Formula, Symmetry, Theory, Volume [A^3/atom]
Ni4PtCo4, "I4/mmm, tetragonal", EAM (force field), 11.3
H6VO3F3, "R3m, rhombohedral", PBEsol, 9.4